Within r²SCAN, a (010)-cut slab of SrTa2O6 (strontium metatantalate) (about 8 Å thick (on the ordered crystal's own axes), with V for the outermost Ta) is found to have an ionization potential (IP) of 6.8 eV.
Within vdW-DF3-opt1, an atomically thin sheet of tetragonal In2PbF4 [I4/mmm] (4 layers) is found to have an ionization potential (IP) of 4.9 eV.
A (0 1 0)-oriented surface of orthorhombic Sr2CaP4 [Fdd2] (8.6 Å film) was studied in LDA, where its ionization potential (IP) equals 3.4 eV.
A (11-20)-oriented surface of rhombohedral YScAl2N4 [R3m] (4.7 Å film) was studied in HSE, where its ionization potential (IP) equals 4.2 eV.
Within r²SCAN, a (0 0 1)-oriented surface of monoclinic Rb2VSe5 [C2] (14.8 Å film) (remark: not the ground state) is found to have an ionization potential (IP) of 4.3 eV.
Within HSE, an atomically thin sheet of AgBSe2 is found to have an ionization potential (IP) of 6.1 eV.
A (001)-cut slab of AgBS2 (about 9 Å thick (on the ordered crystal's own axes), with Se for the outermost S) was studied in GGA-PBEsol, where its ionization potential (IP) equals 5.9 eV.
A (11-20)-oriented surface of trigonal UBi2O6 [P-3m1] (5.8 Å film) was studied in PBEsol+U, where its ionization potential (IP) equals 6.1 eV.
A (11-20)-oriented surface of rhombohedral CdCN2 (cadmium carbodiimide) [R-3m] (5.3 Å film) was studied in LDA, where its ionization potential (IP) equals 5.3 eV.
Within MS-PBEl, a (11-20)-oriented surface of trigonal SrBeSbH [P3m1] (4.2 Å film) is found to have an ionization potential (IP) of 4.3 eV.
Within r²SCAN, a (11-20)-oriented surface of rhombohedral AlB3As4 [R3m] (3.5 Å film) is found to have an ionization potential (IP) of 5.7 eV.
Within HSE, a (0 1 0)-oriented surface of orthorhombic Ca2SnSe4 [Pbam] (11.7 Å film) is found to have an ionization potential (IP) of 5.6 eV.
Within r²SCAN, a (0 1 0)-oriented surface of monoclinic MnOF2 [P2_1/c] (4.9 Å film) is found to have an ionization potential (IP) of 6.3 eV.
A (0 0 1)-oriented surface of cubic IrBiTe [P2_13] (16.3 Å film) was studied in GGA-PBEsol, where its ionization potential (IP) equals 4.7 eV.
A (0 0 1)-oriented surface of monoclinic GeSi5 [P2/c] (4.1 Å film, hydrogen-capped) was studied in r²SCAN, where its ionization potential (IP) equals 5.9 eV.
P substituting for Sb in a sheet of SbBO3 (1 in 6) was studied in GGA-PBEsol (remark: doubtful), where its ionization potential (IP) equals 6.0 eV.
A (1 1 0)-oriented surface of orthorhombic CuBiSF2 [Cmcm] (14.7 Å film) was studied in r²SCAN, where its ionization potential (IP) equals 5.6 eV.
The (001) surface of In2VO5 [Cmcm] (15.4 Å film) was studied in r²SCAN, where its ionization potential (IP) equals 5.3 eV.
Within TASK, the (101) surface of PdS [P42/mmc] (9.1 Å film) is found to have an ionization potential (IP) of 5.5 eV.
Within r²SCAN, the (110) surface of K2PuCl6 [C2/m] (17.6 Å film) is found to have an ionization potential (IP) of 6.1 eV.
A (1 1 0)-oriented surface of monoclinic Ag2PbBr4 [C2/m] (12.7 Å film) was studied in r²SCAN, where its ionization potential (IP) equals 6.4 eV.
A (1 0 0)-oriented surface of tetragonal K4AgCl5 [I4] (19.1 Å film) was studied in HSE, where its ionization potential (IP) equals 6.2 eV.
Within rVV10, a sheet of GeRhTe3 [R-3] (3 layers) is found to have an ionization potential (IP) of 4.9 eV.
Within r²SCAN, a (0 0 1)-oriented surface of tetragonal K2MgH4 [I4/mmm] (20.1 Å film) is found to have an ionization potential (IP) of 3.8 eV.